Calculated properties

- ScFeC2 (P4/nmm, no. 129), point defect Ni_Fe, 1/8 substitution: r²SCAN (remark: doubtful: it includes the strain energy of another functional's geometry) substitution energy E_sub -0.35 eV
- SrPt2GaAl (I-4m2), Co substituting for Pt, 1 in 10: r²SCAN substitution energy E_sub 2.44 eV
- Ba5Sr5Mg2 (C2/m, no. 12), point defect Sc_Sr (13-fold site), 1/15 substitution: HSE06 substitution energy E_sub 1.30 eV
- V6RhCu (Pm-3, no. 200), point defect Fe_Rh, 1/4 substitution: PET-OMat-S (machine-learned potential) substitution energy E_sub 0.62 eV
- ZrTe2 (zirconium ditelluride) (P63mc, no. 186), point defect Sb_Te (site 2 of 2), 1/16 substitution: rev-vdW-DF2 substitution energy E_sub 1.25 eV
- Pt3Al (I4/mcm, no. 140), point defect Pd_Pt (site 1 of 2), 1/24 substitution: PET-OMat-S (machine-learned potential) substitution energy E_sub 0.09 eV
- Ir5Sn7 (I4mm, no. 107), point defect Ru_Ir (9-fold site), 1/15 substitution: HSE06 substitution energy E_sub 0.41 eV
- Ti3Ru2Cu (P4/mmm, no. 123), point defect Mn_Cu, 1/4 substitution: PET-OMat-S (machine-learned potential) substitution energy E_sub -0.54 eV
- Pd9Al2Bi (P4/mmm), Sn substituting for Bi, 1 in 4: HSE06 substitution energy E_sub -1.42 eV
- L12 Mn3Ge (Pm-3m, no. 221), point defect Sn_Mn, 1/24 substitution: PET-OMat-S (machine-learned potential) substitution energy E_sub 1.66 eV
- In6Se5S (P3m1), Cl substituting for S, 1 in 4: HSE06+D3(BJ) (remark: doubtful: it includes the strain energy of another functional's geometry) substitution energy E_sub 0.94 eV
- cubic titanium trialuminide, point defect Ir_Al, 1/24 substitution: HSE06 substitution energy E_sub -2.66 eV
- Nb2W2S5Se3 (P1, no. 1), point defect Br_Se (site 1 of 3), 1/6 substitution: rVV10 substitution energy E_sub 0.47 eV
- Cd3SbBr3 (Pm, no. 6), point defect Li_Cd (site 1 of 3), 1/12 substitution: WC (remark: doubtful: it includes the strain energy of another functional's geometry) substitution energy E_sub -1.30 eV
- TaNb2C2 (R-3m), V substituting for Nb, 1 in 14: r²SCAN substitution energy E_sub 0.32 eV
- Ga2AlAs3 (C2, no. 5), point defect Ge_As (site 2 of 3), 1/24 substitution: PBEsol (remark: doubtful) substitution energy E_sub 1.24 eV